Q: What does HSE03 give for MgNiCuSn (F-43m)?
A: The softest optical mode frequency at q = 0 (negative if unstable) is 101.1 cm-1.

Q: What does r²SCAN+D3(BJ) give for NaH2N (P-421m)?
A: The softest optical mode frequency at q = 0 (negative if unstable) is 144.7 cm-1.

Task: estimate the DFT-LDA result for In2GaAlP3Sb (Cm).
Answer: softest optical mode frequency at q = 0 (negative if unstable) 58.16 cm-1

Q: What does GGA-PBEsol give for SrCa3Te2S2 (Cmmm) (+0.75% biaxial strain in the (001) plane)?
A: The softest optical mode frequency at q = 0 (negative if unstable) is -36.13 cm-1, the mean clamped-ion dielectric constant is 5.941 and the long-wavelength refractive index n∞ averaged over polarisation directions is 2.438.

Q: What does r²SCAN give for Cd3Zn2Se4Te (Cm)?
A: The softest optical mode frequency at q = 0 (negative if unstable) is 36.89 cm-1.

Task: estimate the HSE result for alpha-SnS (Pnma) (under biaxial strain of +3% in the (001) plane, other dimensions fixed).
Answer: softest optical mode frequency at q = 0 (negative if unstable) 29.21 cm-1

Q: What does GGA-PBEsol give for Ga3Al3P2Sb4 (P3m1)?
A: The softest optical mode frequency at q = 0 (negative if unstable) is 31.87 cm-1.

Q: What does MACE-MPA-0 (machine-learned potential) give for Ca2Pd2Sn (Immm)?
A: The softest optical mode frequency at q = 0 (negative if unstable) is 49.92 cm-1.

Q: What does r²SCAN give for stannite Cu2HgGeS4 (I-42m) (uniaxial strain ε = -2.25% along [110])?
A: The softest optical mode frequency at q = 0 (negative if unstable) is 42.97 cm-1.

Q: What does GGA-PBEsol give for MgPb5ZnTe7 (R3m) (with the lattice vectors of MgCd5ZnTe7)?
A: The softest optical mode frequency at q = 0 (negative if unstable) is -34.37 cm-1.

Task: estimate the r²SCAN result for Pt7Sb (Fm-3m).
Answer: softest optical mode frequency at q = 0 (negative if unstable) 24.26 cm-1

Task: estimate the r²SCAN result for Ag2ZnSiO4 (Pc) (under uniaxial strain of +1% in the [001] direction, other dimensions fixed).
Answer: softest optical mode frequency at q = 0 (negative if unstable) 41.34 cm-1